Simulation summary

| crystal | space group | method | energy of a vacancy of O in a face [eV] |
|---|---|---|---|
| MgVO<sub>3</sub> | Pnma, No. 62 | r2SCAN+U | 3.91 |